{"formula": "bismuth(I) iodide", "sg": "P63/mmc", "xc": "optB88-vdW", "average DOS within approximately ±0.2 eV of the Fermi level [states/eV per atom]": 1.143, "mean Fermi speed [10⁵ m/s]": 4.501}